r²SCAN+D3(BJ)-ATM gives CsIrTe2 in R-3m, no. 166 (uniaxial strain ∥ [0001]: +1.5%) a calculated band gap of 1.14 eV.
HSE03 gives ScPdCu in Cmcm, no. 63 a calculated band gap of 0.00 eV.